DFT results

Task: estimate the rigid-ion Morse (force field) result for Ge2MgO5 (Cmcm, No. 63).
Answer: bulk modulus 182 GPa